Calculated properties

r²SCAN+SOC run on Mn1 Zn1 in P4/mmm, no. 123 finished: electronic density of states near the Fermi level (within about 0.2 eV) = 0.462 states/eV per atom, maximum local spin moment = 3.792 μ_B, maximum absolute local orbital moment = 0.001 μ_B; vs observed: Mn0.50Zn0.50 (alloy, β1, CsCl type, Pm-3m): ordered moment 3.4 μB (for Mn, canted, total Mn moment, neutron diffraction)